| compound | space group | method | remark | magnetic moment per atom [μB/atom] |
|---|---|---|---|---|
| Co3RuPd4Si4 | I-42m | BEEF-vdW | - | 0.20 |
| MnFe2In | Fm-3m | PBEsol+SOC | not the ground state | 1.85 |